Calculated properties

* Cu₂Ga₂Se₃S (#139): PBE (remark: doubtful: it includes the strain energy of another functional's geometry) energy of mixing from CuGaSe2 and CuGaS2 in the P4/mmm structure 3.634 meV/atom